Calculated properties

Formula  Symmetry  Functional  Remark  ΔH$_{f}$ [eV/atom]
Mn4Pd4Pt5  I4/m  SCAN+rVV10  doubtful: it includes the strain energy of another functional's geometry  -0.50
SrZrSb  I4/mmm, no. 139  r²SCAN  -  -0.82
RuRhCo$_{2}$Al$_{4}$  I4/mmm, no. 139  BLYP  doubtful: it includes the strain energy of another functional's geometry  -0.70
Mo$_{2}$S$_{3}$Se  R3m, no. 160  rVV10  -  -0.87